Computed values

Ge/In0.375Al0.25Ga0.375As0.5625P0.4375 on Ge(110) | HSE06 + spin-orbit coupling (remark: this method failed a lab check: barrier for electrons) | CBO (In0.375Al0.25Ga0.375As0.5625P0.4375 − Ge): 0.208 eV
1L-SnS on a Ta(111) electrode | r²SCAN+rVV10 with HSE06 band edges (remark: the sheet didn't stay whole; this method failed a lab check: a barrier's change between two contacts, against spectra) | electron barrier height: 0.976 eV | hole barrier height: 1.16 eV
Au(111) on YAlO3(001) (orthorhombic perovskite structure) | r²SCAN+rVV10 with HSE06 band edges | electron barrier height: 4.22 eV
P4/nmm SrTiN2(001) on F-43m GaAs(110) | r²SCAN+rVV10 | work of separation (WoS): 0.776 J m-2 | shortest interatomic distance across the interface: 1.95 Å | interfacial dipole shift: -2.68 eV
film of cubic LaZn(100) on orthorhombic BaTiO3(100) | r²SCAN+rVV10 (remark: this method failed a lab check: work of separation) | work of separation (WoS): 3.07 J m-2
cubic Ni(100) contact to tetragonal K2HgO2(001) | r²SCAN+rVV10 with HSE06 band edges (remark: this method failed a lab check: a barrier's change between two metals on one substrate) | electron barrier height: 2.54 eV | hole barrier height: 0.743 eV
film of tetragonal AgAlTe2(101) on hexagonal CrSi2(10-10), lattice match 2 | r²SCAN+rVV10 | shortest interatomic distance across the interface: 2.59 Å
film of tetragonal PrOI(001) on cubic InP(110), lattice match 2 | r²SCAN+rVV10 | work of separation (WoS): 0.237 J m-2 | shortest interatomic distance across the interface: 3.60 Å | interfacial dipole shift: -0.422 eV
vertical PtSe2/PbI2 heterostructure of monolayers | r²SCAN+rVV10 with HSE06 band edges (remark: this method failed a lab check: barrier for holes) | VBO (PbI2 − PtSe2): -0.975 eV
P-6m2 TaN(10-10) on P-3m1 Nd2O2Se(0001) | r²SCAN+rVV10 | shortest interatomic distance across the interface: 1.94 Å | interfacial dipole shift: 2.32 eV
Fm-3m Pt(111) on P3121 AlPO4(0001), fit 3 | r²SCAN+rVV10 | shortest interatomic distance across the interface: 2.08 Å
vertical PtSe2/Mo0.5W0.5S2 heterostructure of monolayers | HSE06 with r²SCAN's spin-orbit shift | calculated energy gap of Mo0.5W0.5S2: 2.05 eV | calculated energy gap of PtSe2: 1.74 eV